Compound & Case & Method & Remark & Result \\
\hline
clean (110) surface of tungsten & MoO2Br2 adsorbed on a full inhibitor layer of butanethiol (bound by BuSH → C4H9S* + ½ H2; 6.1 per nm²), less one molecule per cell,, slab cell with a surface area of 1.48 nm² & transition-state theory on optB88-vdW//r2SCAN+rVV10 & not checked against measurements; it binds more strongly between the inhibitors; the adsorbed precursor is ionized, so this holds only at about one per cell; the reference layer relaxed to a lower form; with estimated vibrations & Arrhenius activation energy of molecular desorption at 400 °C 0.98 eV; lg(k_des/s⁻¹), molecular desorption, T = 250 °C 7.5; lg(k_des/s⁻¹), molecular desorption, T = 400 °C 9.6; lg(k_des/s⁻¹), molecular desorption, T = 550 °C 11.0 \\
clean (110) surface of molybdenum & tricarbonyl(cycloheptatriene)molybdenum adsorbed on a full inhibitor layer of acetic acid (bound by AcOH → C2H3O* + O* + ½ H2; 3.9 per nm²), slab cell with a surface area of 1.54 nm² & transition-state theory on rev-vdW-DF2//r2SCAN+rVV10 & not checked against measurements; with estimated vibrations & Arrhenius activation energy of molecular desorption at 250 °C 0.55 eV; lg(k_des/s⁻¹), molecular desorption, T = 150 °C 11.3; lg(k_des/s⁻¹), molecular desorption, T = 250 °C 12.6 \\
amorphous HfO2 with 6.7 OH per nm² & trichloro(cyclopentadienyl)hafnium adsorbed on a full inhibitor layer of aniline (bound by aniline + OH* → C6H6N* + H2O; 4.2 per nm²), less one molecule per cell,, 1.19 nm² cell & transition-state theory on optB88-vdW//r2SCAN+rVV10 & not checked against measurements; one patch of a glass that a learned potential made; with estimated vibrations & Arrhenius activation energy of molecular desorption at 250 °C 0.84 eV; lg(k_des/s⁻¹), molecular desorption, T = 150 °C 7.7; lg(k_des/s⁻¹), molecular desorption, T = 250 °C 9.7; lg(k_des/s⁻¹), molecular desorption, T = 350 °C 10.9 \\
amorphous SiO2 with 4.1 OH per nm² & tetrakis(dimethylamido)hafnium adsorbed on a full inhibitor layer of (dimethylamino)dimethyl(octyl)silane (bound by SiMe2(nOct)(NMe2) + H* → SiC10H23* + C2H7N; 2.8 per nm²), 1.45 nm² cell & transition-state theory on HSE06-D3(BJ)//r2SCAN+rVV10 & not checked against measurements; one patch of a glass that a learned potential made; the slab has a lower form; with estimated vibrations & Arrhenius activation energy of molecular desorption at 250 °C 0.88 eV; lg(k_des/s⁻¹), molecular desorption, T = 150 °C 8.5; lg(k_des/s⁻¹), molecular desorption, T = 250 °C 10.6; lg(k_des/s⁻¹), molecular desorption, T = 350 °C 11.9 \\